At the rev-vdW-DF2 level, the reaction Rh(EtCp)(cod)* + O* → Rh(cyclo[C(CHCH3)CHCHCHCH])(cod)* + OH* on Rh(211) (cod: 1,5-cyclooctadiene) (remark: the barrier may be far too high, as the path may not begin at the reactant's lowest pose) shows a C-H separation at the saddle point for the dissociating bond of 1.36 Å, a d(H–O) at the transition state for the incipient bond of 1.20 Å, a TS imaginary mode frequency with a frozen slab (absolute value) of 1405 cm^-1, a Bader charge on the adsorbate in the transition state (net) of -0.80 e and an E$_{ZPE}$(TS) − E$_{ZPE}$(IS) of -0.21 eV.
According to rev-vdW-DF2, the reaction Ru(Me-amd)2(CO)2* → Ru(CH3NC(CH3)NCH2)(Me-amd)(CO)2* + H* on Ru(0001) precovered with 13.2 Al per nm² (1.59 nm² cell, Me-amd: N,N'-dimethylacetamidinate) (remark: the barrier may be too high, as the path starts above the reactants' lowest state; the surface itself rearranges; the layer rearranges into a higher form than its reference, and a lower one may exist; the search may have missed a lower arrangement of the layer) has a C-H separation at the saddle point for the dissociating bond of 1.59 Å, a TS imaginary mode frequency with a frozen slab (absolute value) of 614 cm^-1, a Bader charge on the adsorbate in the transition state (net) of -2.99 e and an E$_{ZPE}$(TS) − E$_{ZPE}$(IS) of -0.21 eV.
At the rev-vdW-DF2 level, CH$_{3}$* → CH$_{2}$* + H* over the clean Al-terminated D023-ZrAl$_{3}$(110) surface shows a C-H separation at the saddle point for the dissociating bond of 1.62 Å, a TS imaginary mode frequency with a frozen slab (absolute value) of 1305 cm^-1, a Bader charge on the adsorbate in the transition state (net) of -1.45 e and an E$_{ZPE}$(TS) − E$_{ZPE}$(IS) of -0.15 eV.
At the rev-vdW-DF2 level, the reaction CH3OH* → CH2OH* + H* on Mo(110) precovered with 8.9 Cl per nm² (1.12 nm² cell) (remark: the layer rearranges into a higher form than its reference, and a lower one may exist) shows a C-H separation at the saddle point for the dissociating bond of 1.69 Å, a TS imaginary mode frequency with a frozen slab (absolute value) of 673 cm^-1, a Bader charge on the adsorbate in the transition state (net) of -0.33 e and an E$_{ZPE}$(TS) − E$_{ZPE}$(IS) of -0.13 eV.
At the rev-vdW-DF2 level, the surface dissociation step CH$_{2}$CHCHCH* + * → CHCHCHCH* + H* on Hf/N-terminated HfN(100) shows a C-H separation at the saddle point for the dissociating bond of 1.79 Å, a TS imaginary mode frequency with a frozen slab (absolute value) of 758 cm^-1, a Bader charge on the adsorbate in the transition state (net) of -1.74 e and an E$_{ZPE}$(TS) − E$_{ZPE}$(IS) of -0.12 eV.
At the rev-vdW-DF2 level, the reaction CHCF2* → CCF2* + H* on Ir(100) (remark: the saddle has no imaginary mode on a rigid slab) shows a C-H separation at the saddle point for the dissociating bond of 1.20 Å, a Bader charge on the adsorbate in the transition state (net) of -0.49 e and an E$_{ZPE}$(TS) − E$_{ZPE}$(IS) of -0.11 eV.